First-principles data

crystal; system; theory; remark; C_Q (e²qQ/h) of ¹¹⁵In [MHz]; asymmetry parameter η of the electric field gradient tensor
low-density amorphous InGaZnO4 (5.53 g/cm³); "In atom (bonded to 4 O and 1 H; to 4 O without the defect; 1.98 Å from the defect) at interstitial H (charge -1; as H on metal; nearest metals Zn at 1.6 Å, In at 2.0 Å, Zn at 3.2 Å, Zn at 3.3 Å and In at 3.7 Å)"; r2SCAN; "such values missed their lab check, which had only other elements; a learned potential made the glass; usually not the lowest form at this charge"; 202; 0.79